DFT results

r2SCAN+rVV10 run on Ru(0001) with 25% of its top-layer atoms replaced by Ta (remark: the added element's arrangement is assumed) finished: first moment of the d-projected DOS of top-layer Ru, relative to the Fermi level = -1.41 eV, first moment of the d-projected DOS of top-layer Ta, relative to the Fermi level = 0.66 eV
PBEsol run on two-monolayer pseudomorphic Ru film on Rh(111) (remark: the added element's arrangement is assumed) finished: first moment of the d-projected DOS of top-layer Ru, relative to the Fermi level = -1.55 eV
PBEsol run on two-monolayer pseudomorphic Ru film on Cu(111) (remark: the added element's arrangement is assumed) finished: first moment of the d-projected DOS of top-layer Ru, relative to the Fermi level = -1.83 eV